First-principles data

wurtzite AlN [P63mc], N vacancy neighboring an interstitial H atom (V(N)–H(i)), charge -1, spin 1/2, about C1 symmetry, nucleus: Al with 4 N at 1.87 to 1.89 Å, 3.08 Å from the atom with the most spin by DFT-HSE06 -> ²⁷Al nuclear quadrupole coupling constant (NQCC) 0.92 MHz, asymmetry of the EFG tensor 0.06, N↑ − N↓ in the atom's Voronoi cell 0.009 electrons, local s-channel spin population (PAW-sphere projection) 0.002 electrons, p-orbital spin population in the atom's PAW sphere 0.004 electrons, d-orbital spin population in the atom's PAW sphere 0.001 electrons
α-Al2O3, C atom occupying an Al lattice site neighboring the Al vacancy (C(Al)–V(Al)), charge -1, spin 1/2, about C1 symmetry, nucleus: Al with 6 O at 1.89 to 1.95 Å, part of the defect, 5.84 Å from the atom with the most spin by r²SCAN on HSE06 geometries -> ²⁷Al nuclear quadrupole coupling constant (NQCC) 3.69 MHz, N↑ − N↓ in the atom's Voronoi cell 0.000 electrons